compound  symmetry  theory  result
ordered GaP0.5Sb0.5  R3m  PBE  cell volume per atom 25 Å³/atom
SiGe5N8  Pm  LDA  cell volume per atom 12 Å³/atom
Ba2LaTaO6 (barium lanthanum tantalum oxide)  C2/m  PBEsol  computed smallest valence-to-conduction band gap at the same k-point 3.679 eV
intermetallic TiAgAl2  R3m  BLYP  electronic DOS in a window of about ±0.2 eV centered on the Fermi energy 0.759 states/eV per atom; average Fermi velocity 2.798 10⁵ m/s